Simulation summary

## Ag2F(01-11) [P-3m1] deposited on NaH(100) [Fm-3m]
r²SCAN+rVV10 results
remark: this method failed a lab check: work of separation
ideal work of separation (W_sep): 0.76 J m-2

## C2/m Ni3Sn4(001) on Fm-3m LaSe(100)
r²SCAN+rVV10 results
ideal work of separation (W_sep): 1.55 J m-2
minimum distance across the interface d_min: 2.48 Å
contact potential difference Φ(Ni3Sn4) − Φ(LaSe): 2.08 eV

## Pt3Ni on amorphous HfO2
r²SCAN results
remark: a learned potential made the glass; this method failed a lab check: effective work function on HfO₂
effective work function: 4.972 eV

## largely disordered Pb3Zr on amorphous HfO2 with 7 O/nm² between them
r²SCAN with HSE06 band edges results
remark: a learned potential made the glass; doubtful
EF − Ev at the interface: 3.663 eV